Simulation summary

1. orthorhombic ScFeIr in Imma: r2SCAN ρλ along the worst axis 15.1 ×10⁻¹⁶ Ω m², degree of spin polarization of the current 14 %
2. La2Zn3Al5 in P-4m2: r2SCAN ρλ along the worst axis 47.1 ×10⁻¹⁶ Ω m²
3. tetragonal Co$_{2}$RhAl$_{3}$ in P4/mmm: r2SCAN ρλ along the worst axis 39.7 ×10⁻¹⁶ Ω m²
4. tetragonal SrPt$_{4}$Zn$_{8}$ in I4/mmm: r2SCAN ρλ along the worst axis 19.1 ×10⁻¹⁶ Ω m²
5. triclinic CaAu$_{6}$Ga$_{3}$ in P1: r2SCAN ρλ along the worst axis 24.2 ×10⁻¹⁶ Ω m²
6. TaNb3Ru4 in P4/mmm: r2SCAN ρλ along the worst axis 8.73 ×10⁻¹⁶ Ω m²
7. rhombohedral Co$_{4}$As$_{3}$S$_{5}$ in R3: r2SCAN ρλ along the worst axis 67.0 ×10⁻¹⁶ Ω m², degree of spin polarization of the current 100 %
8. tetragonal SrMg$_{2}$IrGa in P4/mmm: r2SCAN ρλ along the worst axis 39.0 ×10⁻¹⁶ Ω m², degree of spin polarization of the current 20 %
9. orthorhombic La$_{2}$IrPdSi$_{4}$ in Amm2: r2SCAN ρλ along the worst axis 55.0 ×10⁻¹⁶ Ω m²
10. Ta5Ge3 in I4/mcm: r2SCAN ρλ along the worst axis 17.8 ×10⁻¹⁶ Ω m²
11. MnGe2 in C2/m: r2SCAN ρλ along the worst axis 21.2 ×10⁻¹⁶ Ω m²
12. orthorhombic Fe$_{6}$Ni$_{5}$Ir in Cmmm: r2SCAN ρλ along the worst axis 10.5 ×10⁻¹⁶ Ω m², degree of spin polarization of the current 29 %
13. La3RuN in Pnma: r2SCAN ρλ along the worst axis 46.6 ×10⁻¹⁶ Ω m²
14. tetragonal Y$_{2}$Ir$_{5}$InGa$_{2}$ in P4/mbm: r2SCAN ρλ along the worst axis 30.4 ×10⁻¹⁶ Ω m²
15. La3Ag2In2 in C2/m: r2SCAN ρλ along the worst axis 49.6 ×10⁻¹⁶ Ω m²
16. Pd3PtZn6 in P21/m: r2SCAN ρλ along the worst axis 24.2 ×10⁻¹⁶ Ω m²